crystal, case, method, remark, result
"Sc-O bond breaking by H₂O₂(aq), without O-O scission, in Sc₂O₃ modeled as a ScF₂(H₂O)-OSc(OH)₂(H₂O) cluster", "with 3 extra explicit water molecules and 1 M etchant, route where the new group first attaches to the metal", B3LYP-D4/C-PCM, "this method missed its lab check; the metal has fewer neighbors than in many solids, so may react far more easily than its film; the metal may hold too few waters; ωB97M-V's barriers on metals are below measured ones; forms with a further bridge, which can be much lower, were left out", ΔG at 25 °C from the lower to the upper of the two points defining the ωB97M-V barrier 38.4 kJ mol⁻¹
SiH₄ adsorbate on a CoSi(100) slab with Co/Si termination and 1.9 preadsorbed C5H5 per nm², lateral cell area: 1.56 nm², rev-vdW-DF2, -, "q_Bader(ads) -0.10 e; work function change upon adsorption, ΔΦ 0.14 eV; highest-frequency harmonic mode of the adsorbate 2076 cm⁻¹"